First-principles data

1. Pd$_2$SrAs$_2$ (I4/mmm): r2SCAN unit-cell parameter a 4.395 Å, cell parameter along the c axis 10.32 Å, ρ 7.502 g/cm³, mean nearest-neighbour (NN) spacing 2.716 Å; vs measured: a = 4.383, c = 10.179 Å
2. LaAlO3 (I4/mcm): r2SCAN unit-cell parameter a 5.349 Å, cell parameter along the c axis 7.603 Å, ρ 6.532 g/cm³, mean nearest-neighbour (NN) spacing 2.030 Å, minimum first-shell distance around Al 1.901 Å, longest Al–neighbour distance in the first coordination sphere 1.901 Å; vs measured: LaAlO3 (perovskite, R-3c): density 6.532 g/cm³ (from unit-cell volume)
3. C2/c FeSiO$_3$ clinopyroxene, spin-unpolarized: PBEsol unit-cell parameter a 11.15 Å, b 8.129 Å, cell parameter along the c axis 5.406 Å, ρ 4.090 g/cm³, mean nearest-neighbour (NN) spacing 1.681 Å; vs measured: FeSiO3 (ferrosilite, orthorhombic, Pbca): density 3.96 g/cm³
4. ordered ZnSn$_{0.5}$Ge$_{0.5}$O$_3$ (R3): PBEsol unit-cell parameter a 5.160 Å, cell parameter along the c axis 13.58 Å, ρ 6.649 g/cm³, mean nearest-neighbour (NN) spacing 1.944 Å, minimum first-shell distance around Sn 2.041 Å, longest Sn–neighbour distance in the first coordination sphere 2.122 Å
5. VSnS4 (P-3m1): PBE+D3(BJ) unit-cell parameter a 3.476 Å, cell parameter along the c axis 11.24 Å, ρ 4.204 g/cm³, mean nearest-neighbour (NN) spacing 2.471 Å
6. MoNbN$_2$ (P3m1), pressurized to 2 GPa: PBE unit-cell parameter a 3.117 Å, cell parameter along the c axis 5.976 Å, ρ 7.165 g/cm³, mean nearest-neighbour (NN) spacing 1.964 Å, minimum first-shell distance around N 1.948 Å, longest N–neighbour distance in the first coordination sphere 2.081 Å
7. ordered ScTe$_{0.5}$Se$_{0.5}$ (P3m1): PBE+D3(BJ) unit-cell parameter a 3.844 Å, cell parameter along the c axis 22.37 Å, ρ 5.159 g/cm³, mean nearest-neighbour (NN) spacing 2.769 Å, minimum first-shell distance around Te 2.799 Å, longest Te–neighbour distance in the first coordination sphere 2.910 Å
8. gray selenium (Se), +0.8% uniaxial strain parallel to [11$\bar{2}$0]: PBE+D3(BJ) unit-cell parameter a 4.061 Å, cell parameter along the c axis 5.127 Å, ρ 5.344 g/cm³, mean nearest-neighbour (NN) spacing 2.443 Å, minimum first-shell distance around Se 2.443 Å, longest Se–neighbour distance in the first coordination sphere 2.445 Å; vs measured: unstrained Se (P3121): density 4.809 g/cm³ (299 K); unstrained Se (trigonal A8, P3121): a = 4.364, c = 4.959 Å (298 K)
9. CoCr$_3$O$_6$ (Pc): PBE+U unit-cell parameter a 5.392 Å, b 5.001 Å, cell parameter along the c axis 7.355 Å, lattice angle β of the conventional cell 95.80 °
10. ordered In$_{0.5}$Ga$_{0.5}$Se (I222), (001) plane strained biaxially by -2%: PBE unit-cell parameter a 6.486 Å, b 7.834 Å, cell parameter along the c axis 8.221 Å, ρ 5.446 g/cm³, mean nearest-neighbour (NN) spacing 2.677 Å, minimum first-shell distance around In 2.630 Å
11. ordered Mg$_{0.25}$Zn$_{0.75}$O (R3m), +3% uniaxial strain parallel to [1$\bar{1}$00]: PBEsol unit-cell parameter a 3.291 Å, cell parameter along the c axis 31.29 Å, ρ 4.944 g/cm³, mean nearest-neighbour (NN) spacing 1.976 Å, minimum first-shell distance around Mg 1.970 Å, longest Mg–neighbour distance in the first coordination sphere 1.980 Å
12. 2H β-GaSe: rev-vdW-DF2 unit-cell parameter a 3.789 Å, cell parameter along the c axis 16.10 Å, ρ 4.934 g/cm³, mean nearest-neighbour (NN) spacing 2.468 Å; vs measured: a = 3.755, c = 15.94 Å (hexagonal), density 5.03 g/cm³ (hexagonal)
13. CoSbS (P2$_1$3): PBEsol unit-cell parameter a 5.754 Å, ρ 7.416 g/cm³, mean nearest-neighbour (NN) spacing 2.355 Å, minimum first-shell distance around S 2.285 Å, longest S–neighbour distance in the first coordination sphere 2.524 Å; vs measured: a = 5.844 Å (ullmannite type, high-pressure modification, 298 K), density 7.08 g/cm³ (ullmannite type, 298 K, high-pressure modification, X-ray density)
14. Ni$_3$MgO$_4$ (R$\bar{3}$m), (11$\bar{2}$0) plane strained biaxially by -2.4%: PBEsol unit-cell parameter a 5.783 Å, cell parameter along the c axis 6.974 Å, ρ 6.375 g/cm³, mean nearest-neighbour (NN) spacing 2.018 Å, minimum first-shell distance around Mg 2.018 Å, longest Mg–neighbour distance in the first coordination sphere 2.067 Å
15. InGa2BN4 (Pm): PBE unit-cell parameter a 5.141 Å, b 3.181 Å, cell parameter along the c axis 5.494 Å, ρ 5.936 g/cm³, mean nearest-neighbour (NN) spacing 1.785 Å, lattice angle β of the conventional cell 90.97 °
16. NiCo$_4$Rh$_2$ (Imm2), (100) plane strained biaxially by -2.4%: PBE unit-cell parameter a 2.643 Å, b 3.504 Å, cell parameter along the c axis 17.58 Å, ρ 10.21 g/cm³, mean nearest-neighbour (NN) spacing 2.411 Å, minimum first-shell distance around Ni 2.389 Å